Calculated properties

AM05 run on Zr3C2O in C2/m (remark: doubtful: it includes the strain energy of another functional's geometry) finished: ΔE_f = -1.62 eV atom⁻¹
PET-OMat-S+D3(BJ) (machine-learned potential) run on Ga2SSe2 in Cm finished: ΔE_f = -0.62 eV atom⁻¹